Task: estimate the GGA-PBEsol result for a neutral vacant aluminum site (Va_Al) (site 5 of 5) in Mo2CoAl9 (P1, triclinic) (36-atom cell, from the pure elements).
Answer: E_f 2.13 eV

Q: What does LDA give for a neutral vacant oxygen site (Va_O) in matlockite-type bismuthyl chloride (24-atom cell, from the pure elements)?
A: The E_f is 4.24 eV.